CaAu$_2$O$_4$ (space group I4$_1$/a, #88)
functional: r2SCAN with spin–orbit coupling
thermoelectric power of the undoped crystal at 900 K: -470 μV/K